DFT results

Within r²SCAN+rVV10, the band of the Al-O stretch of OH bonded to two Al and Ru (one mode per cell) at the reacting site after the step O-H* + RuCp2 → O-Ru(C5H5)* + CpH on (0001)-oriented α-Al2O3 with a hydroxylated surface (15.3 bridging OH sites/nm²) (lateral cell size 1.4 nm²) (remark: not checked against measurements; the product may have lower forms; less sure, as it couples to atoms that were held) is found to have an IR intensity per cell with the field normal to the surface of 66 km/mol. Within PBEsol, the band of the symmetric Ru-C stretch of CH bonded to two C and Ru (one mode per cell) at the reacting site before the step O-Ru(C5H5)* + H2O → O-Ru(OH)* + CpH (earlier: RuCp2 binds at O-H and loses Cp as CpH) on hydroxylated α-cristobalite SiO2(101) (single silanols, 4.9 OH/nm²) (lateral cell size 1.6 nm²) (remark: not checked against measurements; less sure, as it couples to atoms that were held) is found to have an IR intensity per cell with the field normal to the surface of 8.7 km/mol. Within PBEsol, the band of the rock of CH3 bonded to C (the highest in wavenumber of 3 such; one mode per cell) at the reacting site after the step AlMe2(OiPr) → AlMe(OiPr)* + Me* on bare Mo(110) (1.1 nm² cell) (remark: not checked against measurements; the product may have lower forms) is found to have an IR intensity per cell with the field normal to the surface of 3.8 km/mol. Within r²SCAN+rVV10, the band of the antisymmetric deformation of SiH3 bonded to O (the lower in wavenumber of 2 such; one mode per cell) at the reacting site after the step O-H* + SiH3(NiPr2) → O-SiH3* + HNiPr2 on amorphous InGaZnO4 slab bearing 6.9 OH per square nanometer of surface (lateral cell size 1.2 nm²) (remark: not checked against measurements; one small patch, and a learned potential made the glass; the product may have lower forms) is found to have an IR intensity per cell with the field normal to the surface of 1.5 km/mol. Within PBEsol, the band of the Se-H stretch of weakly hydrogen-bonded SeH bonded to Si (one mode per cell) at the reacting site after the step H2Se(g) → SeH* + H* (at the two atoms of one dimer (bare Si and bare Si)) on (2×1) Si(001) with Cl termination everywhere else (lateral cell size 2.4 nm²) (remark: not checked against measurements; the product may have lower forms) is found to have an IR intensity per cell with the field normal to the surface of 0.0 km/mol. The band of the N-Si stretch of Si bonded to three C and N (mixed with the Ti-N stretch of N bonded to Si and five Ti; motion of the slab's own bonds; one mode per cell) at the reacting site after the step SiMe3Cl → SiMe3* + Cl* on clean TiN(100) slab (lateral cell size 1.2 nm²) was studied in r²SCAN+rVV10 (remark: not checked against measurements; the product may have lower forms), where its IR intensity per cell with the field normal to the surface equals 24 km/mol. Within rev-vdW-DF2, the band of the bend of CH bonded to two C and Ru (mixed with the bend of CH bonded to two C and Ir; the 3rd highest in wavenumber of 6 such; 3 modes per cell) at the reacting site after the step RuCp2 → Ru(C5H5)* + C5H5* on Ir(111), with a quarter layer of O in fcc hollows (2×2) (1.0 nm² cell) (remark: not checked against measurements; the product may have lower forms) is found to have an IR intensity per cell with the field normal to the surface of 0.5 km/mol. The band of the Hf-N stretch of N bonded to two C and Hf (mixed with the rock of CH3 bonded to N; one mode per cell) at the reacting site after the step N-H* + Hf(NMe2)4 → N-Hf(NMe2)3* + HNMe2 on (0001) surface of β-Si3N4 bearing 6.0 NH2 and 6.0 NH per square nanometer (lateral cell size 1.5 nm²) was studied in PBEsol (remark: not checked against measurements; the product may have lower forms; less sure, as it couples to atoms that were held), where its IR intensity per cell with the field normal to the surface equals 9.4 km/mol.